Simulation summary

SbSiI7 (space group P-3) by r²SCAN+rVV10 → average volume per atom 42.9 Å³/atom
half-Heusler LiZnP by r²SCAN → density ρ 3.77 g/cc, cohesive energy 2.66 eV/atom
La2MnAs2Se (space group Pmmn) by r²SCAN → density ρ 5.79 g/cc, cohesive energy 4.80 eV/atom
CsK(OH)2·4H2O (space group P4mm) by r²SCAN+rVV10 → net magnetization 0.00 μB/atom